r²SCAN predicts that a neutral Al-site vacancy in cubic Laves phase yttrium dialuminide (24-atom supercell) has a density of states N(E) averaged over approximately E<sub>F</sub> ± 0.4 eV of 0.559 states/eV per atom.
MACE-MPA-0 (machine-learned potential) predicts that a neutral S-site vacancy (next to 1 Ta and 2 W) in a sheet of MoWTaS<sub>6</sub> (27-atom supercell, elemental reference states) has a formation energy of 2.62 eV.
r²SCAN predicts that the Al<sub>2</sub>GaP<sub>3</sub>(100) surface [Imm2, No. 44] (5.8 Å thick film) has an electron affinity χ of 5.12 eV.
PBE gives Al<sub>2</sub>BaP<sub>2</sub> [P6<sub>3</sub>/mmc, No. 194] a bulk elastic modulus of 59 GPa.